Computed values

crystal & symmetry & theory & remark & energy relative to the composition-weighted average of ScN and AlN in their Fm-3m forms [meV atom⁻¹] \\
\hline
ordered Sc$_{0.25}$Al$_{0.75}$N & Pm-3m & DFT-LDA & - & 157.4 \\
ordered Sc$_{0.5}$Al$_{0.5}$N & P4/mmm & DFT-LDA & doubtful: it includes the strain energy of another functional's geometry & 192.6 \\